Computed values

NiBaO2, (100) surface slab, roughly 14 angstroms thick | vdW-DF-cx | EA 2.83 eV
tetragonal Ca4Sr4Si3Ge (I4mm) | r²SCAN | compression modulus 34 GPa
cubic ZnNi4Mg (F-43m), In_{Zn}, sublattice concentration 1/4 | HSE06 | energy of substitution -0.28 eV
LiH2N (C2/c), sheet, 3 layers | optB88-vdW | hole eff. mass (directional harmonic avg.) 1.028 m0